| compound | case | theory | remark | result |
|---|---|---|---|---|
| rock-salt AlN co-doped with 4.17 at.% Li and 4.17 at.% V (cation basis) | stress-free, one quasi-random Al44Li2V2N48 cell | HSE06 on r2SCAN+rVV10 geometries | this method missed its lab check | calculated bandgap (counting any defect levels) 1.52 eV |
| polar Pca2₁ Hf0.5Zr0.5O2 with cation-site Sc and anion-site F fractions of 6.25% and 3.12% respectively | stress-free, one quasi-random Hf15Zr15Sc2O62F2 cell, uniform polarization reversal with oxygen crossing the cation planes, through Pbcm | HSE06 on r2SCAN+rVV10 geometries | - | calculated bandgap (at the transition state) 5.68 eV |